Calculated properties

Formula; Space group; Method; Net moment [μB/atom]
MnFeSe2I; P-1, triclinic; r2SCAN+rVV10; 0.00
Ni9N; P-31m, trigonal; DFT-r2SCAN; 0.00
ordered Sn0.75Ge0.25Te; I4/mmm, tetragonal; r2SCAN+rVV10; 0.00
WC-type TaAs; -; DFT-PBEsol; 0.00